At the rev-vdW-DF2 level, the band of the bend of OH bonded to Si (mixed with the Si-O stretch of OH bonded to Si; motion of the slab's own bonds; 3 modes per cell) at the reacting site after the step O-SiMe3* + HfCl4 → O-HfCl3* + SiMe3Cl (earlier: SiMe3(NMe2) binds at O-H and loses NMe2 as HNMe2) on α-cristobalite SiO2(101) with 4.9 single silanols per nm² (1.6 nm² cell) (remark: such values missed their lab check in r2SCAN+rVV10; the product may have lower forms; less sure, as it couples to atoms that were held) shows an intensity-weighted centroid of the harmonic frequencies of 860 cm-1.
According to HSE06 at r2SCAN's lattice, the (H(i) + As(B)) complex in cubic boron arsenide (charge 0, C3v symmetry, local vibrational mode: the highest of 2, mainly a stretch of As-H) has a harmonic wavenumber for a supercell of 64 lattice sites with single-k-point sampling of 1843 cm-1.
According to RPBE at r2SCAN's lattice, the (Sc(Ga) + F(N)) complex in hexagonal gallium(III) nitride (charge +2, Cs symmetry, local vibrational mode: the only one, mainly a stretch of Sc-F, in a phonon gap) (remark: its lab check passed, but had no case like this) has an ω_harm of 420 cm-1.
At the r2SCAN+rVV10 level, the band of the Mo-Cl stretch of Cl bonded to Mo (one mode per cell) at the reacting site after the step O-H* + MoO2Cl2 → O-MoO2Cl* + HCl on hydroxylated (001)-oriented monoclinic HfO2 surface with 7.6 × 10¹⁴ bridging OH/cm² (A_cell = 1.1 nm²) (remark: such values missed their lab check in r2SCAN+rVV10; the product may have lower forms; less sure, as it couples to atoms that were held) shows a harmonic vibrational wavenumber ν̃ of 321 cm-1 and a harmonic freq. (deuterated, H → D) of 319 cm-1.
According to rev-vdW-DF2, the band of the rock of NH2 bonded to Hf and Si (mixed with the twist of NH2 bonded to Hf and Si; one mode per cell) at the reacting site after the step N-H* + HfCl4 → N-HfCl3* + HCl on β-Si3N4(0001) with 6.0 NH2 and 6.0 NH per nm² (1.5 nm² cell) (remark: such values missed their lab check in r2SCAN+rVV10; the product may have lower forms) has a harmonic vibrational wavenumber ν̃ of 831 cm-1.
According to r2SCAN+rVV10, the band of the Ga-O stretch of O bonded to Ga and Si (one mode per cell) at the reacting site after the step O-SiH2(NHtBu)* + H2O → O-SiH2(OH)* + tBuNH2 (earlier: SiH2(NHtBu)2 binds at O-H and loses NHtBu as tBuNH2) on InGaZnO4 (amorphous, surface OH: 6.9 nm⁻²) (A_cell = 1.2 nm²) (remark: such values missed their lab check in r2SCAN+rVV10; one small patch, and a learned potential made the glass; the product may have lower forms) has a harmonic vibrational wavenumber ν̃ of 538 cm-1 and a harmonic freq. (deuterated, H → D) of 492 cm-1.
According to rev-vdW-DF2, the band of the rock of CH3 bonded to three Ru (the lower in wavenumber of 2 such; one mode per cell) at the reacting site after the step OMe* → O* + CH3* (earlier: OMe is adsorbed alone) on bare Ru(0001) (1.0 nm² cell) (remark: such values missed their lab check in r2SCAN+rVV10; the product may have lower forms) has a harmonic vibrational wavenumber ν̃ of 437 cm-1.
According to r2SCAN+rVV10, the band of the C-C stretch of CH3 bonded to C (mixed with the rock of CH3 bonded to C; the higher in wavenumber of 2 such; 2 modes per cell) at the reacting site after the step O-H* + Hf(NEtMe)4 → O-Hf(NEtMe)3* + HNEtMe on dimerized Si(100)-(2×1) slab with one Si–OH and one Si–H bond per dimer (all Si–OH on the same side of the row) (A_cell = 1.2 nm²) (remark: the product may have lower forms) has an intensity-weighted centroid of the harmonic frequencies of 1075 cm-1.
At the RPBE at r2SCAN's lattice level, the (Y(Zr) + P(Si)) complex in zirconium orthosilicate (I41/amd) (charge 0, C2v symmetry, local vibrational mode: the only one) (remark: its lab check passed, but had no case like this; may lie within the host's longitudinal optical band) shows an ω_harm of 1112 cm-1.
At the HSE06 at r2SCAN's lattice level, the (H(i) + Ca(Al)) complex in wurtzite aluminum nitride (charge +1, C1 symmetry, local vibrational mode: the highest of 3, mainly a stretch of N-H) shows an ω_harm of 3374 cm-1.
According to HSE06 at r2SCAN's lattice, a H(i) center in theta-aluminum oxide (C2/m) (charge -1, Cs symmetry, local vibrational mode: the highest of 3, an asymmetric Al-H-Al stretch) has an ω_harm of 2032 cm-1.